Simulation summary

* rhombohedral LaAlO3 (R-3c), vacancy of O next to interstitial H, charge +1, C2 symmetry, local vibrational mode: the 2nd highest of 3: DFT (r2SCAN) (remark: the H fills the vacancy) proportion of the vibrational mode's kinetic energy localised on the hydrogen of the defect 0.95, polar angle θ of the displacement relative to c (defect H) 89 °
* Al1 Re2 (I4/mmm, no. 139), paired Re and Al vacancies: DFT (r2SCAN) (remark: not checked against measurements; a lower path may exist; uses lower magnetic states in which it wasn't relaxed) migration volume ΔVm along [001] 10.5 Å3, Vineyard attempt frequency along c 2.3 THz, magnitude of the imaginary frequency at the saddle point along c 7.6 THz
* unsupported (10-10) nanosheet of 4 cation layers taken from the wurtzite polymorph of GaN (P6_3mc), nothing adsorbed on either face: r2SCAN on r2SCAN+rVV10 geometries (remark: not checked against measurements) specific surface energy (mean of both faces) 1.9 J/m², total energy with respect to the bulk wurtzite structure (space group P63mc) 482.0 meV per cation, magnitude of the vacuum-level step across the film 0.00 eV
* iridium (Fm-3m, no. 225), substitutional Ta (Ir site) at the 1/2⟨110⟩ dislocation of 60° character, Burgers vector b = 1/2⟨110⟩, ξ = ⟨110⟩, glide on (111), linear defect density of 1 per 8.1 Å: DFT (PBEsol) dNN(Ta) at the dislocation core 2.63 Å, Loewdin partial charge of the tantalum atom at the dislocation core 0.16 e, distance from the dislocation core center to the most stable site 4.2 Å, percentage excess in Voronoi volume at its preferred site in the pristine core 8.2 %
* otherwise clean GaAs(110), reaction H* + H* → H2(g) (recombinative desorption) at two top atoms that surface each other across a trough (Ga-H and As-H), 1.35 nm² cell: HSE06-D3(BJ)//r2SCAN+rVV10 (remark: r2SCAN+rVV10 missed its lab check on barriers) reaction barrier 0.73 eV, reverse reaction barrier relative to the adsorbed product state 1.02 eV
* amorphous HfO2 with 6.7 OH per nm², reaction [C4H9S]* + Hf(OtBu)4 → OtBu* + [C4H9S]Hf(OtBu)3 (Hf(OtBu)4 = tetrakis(tert-butoxo)hafnium) at a full inhibitor layer of butanethiol (bound by BuSH + OH* → C4H9S* + H2O; 3.3 per nm²), 1.19 nm² cell, gas at 10 Pa: transition-state theory on r2SCAN+rVV10 (remark: not checked against measurements; crowded by its periodic images; from a constrained structure, not a true saddle; one patch of a glass that a learned potential made; with estimated vibrations) log10 of the pre-exponential factor for the reaction from the adsorbed state in s⁻¹ at 250 °C 9.6, decadic logarithm of the rate coefficient in s⁻¹ for reaction out of the adsorbed state at 250 °C -8.1
* amorphous indium gallium zinc oxide with an atomic ratio of In:Ga:Zn = 1:1:4, O atom (bonded to 2 In and 2 Zn; 3.18 Å from the defect) at an O vacancy holding one H (charge -1; as H on metal; the missing O was bonded to 1 In, 1 Ga and 2 Zn; nearest metals Zn at 1.6 Å, In at 1.6 Å, Zn at 2.1 Å, Zn at 2.4 Å and Ga at 2.9 Å): DFT (r2SCAN) (remark: such values missed their lab check; a learned potential made the glass; it may ionize in a larger cell; metals trap two of the electrons, and in HSE06 such forms are almost never as stable as charge +1) electric quadrupole coupling constant C_Q of the O-17 nucleus 4.72 MHz, EFG asymmetry parameter η 0.04
* Co native oxide surface model: wurtzite CoO(0001), 5.7 OH/nm², all bridging, butanethiol adsorbed, in-plane cell area 1.40 nm², pressure of the gas 10 Pa: transition-state theory on rev-vdW-DF2//r2SCAN+rVV10 (remark: not checked against measurements; includes a rearrangement of the surface; this method nearly closes the oxide's gap) base-10 logarithm of the equilibrium fractional coverage of the intact adsorbate at 250 °C, without reactions -3.4
* amorphous Ga2O3, Ga atom (bonded to 5 O; 3.24 Å from the defect) at interstitial H (charge -1; as a hydroxyl; nearest metals Ga at 2.4 Å, Ga at 2.4 Å, Ga at 2.5 Å, Ga at 2.8 Å and Ga at 3.2 Å): DFT (r2SCAN) (remark: not checked against measurements; a learned potential made the glass; metals trap two of the electrons, and in HSE06 such forms are almost never as stable as charge +1; includes a lasting rearrangement of the glass; without the cell's charged background, about 0.2 eV higher per unit of positive charge; with the core hole its sign may differ) initial-state Ga 1s binding energy relative to the average for gallium in the defect-free film 0.01 eV, initial-state ΔBE(Ga 1s) vs. the same atom without the defect 0.02 eV
* Br⁻ formation from gaseous CBrI2 by electron-induced ion-pair dissociation, leaving CI2⁺: r2SCAN-D4//ωB97X-D3(BJ) (remark: not checked against measurements) thermodynamic threshold (T = 0 K) 7.21 eV
* amorphous indium gallium zinc oxide with an atomic ratio of In:Ga:Zn = 5:1:6, Zn atom (bonded to 5 O at 1.95 to 2.13 Å), melt-quench model no. 1, without defects: LAK on r2SCAN geometries (remark: such values missed their lab check; a learned potential made the glass) electric quadrupole interaction constant C_Q(⁶⁷Zn) 14.3 MHz
* gas-phase WF2(OH) fragmenting into WF(OH) and atomic fluorine: B2GP-PLYP-D3(BJ)//ωB97X-D3(BJ) (remark: not checked against measurements; a ground state's spin is unsure) BDE at 0 K 5.27 eV
* gas-phase ion-pair formation e⁻ + WCl5(SMe) → WCl5⁻ + SMe⁺ + e⁻: r2SCAN-D4//ωB97X-D3(BJ) (remark: not checked against measurements) thermodynamic threshold (T = 0 K) 7.58 eV
* TiCl2 + F⁺ + 2e⁻ channel in the electron ionization of gas-phase TiFCl2: PBE0-D3(BJ)//ωB97X-D3(BJ) (remark: not checked against measurements) thermodynamic threshold (T = 0 K) 23.38 eV
* the reaction CH3CHOH* → CH3CHO* + H* on Ru(0001): rev-vdW-DF2 (remark: this method missed its lab check) forward barrier Ea,fwd, referenced to the adsorbed reactant 0.71 eV
* clean TiN(100), O atom (in CH3O2S; bonded to S, and to Ti of the surface; one of 2 alike) of reacted MeSO3H (split into CH3O2S (on Ti) and OH (on Ti)), coverage 0.86 × 10¹⁴ cm⁻²: r2SCAN on r2SCAN+rVV10 geometries (remark: other products may be lower) ground-state q_Bader(O) -1.33 e, Bader charge on core-ionised O, counting the hole's positive charge -0.79 e, extra electrons in the adsorbate's Bader volumes with the core hole relative to the ground state (overestimate of charge transfer) 0.44, highest minus lowest initial-state O 1s core-level shift (CLS) among like atoms 0.06 eV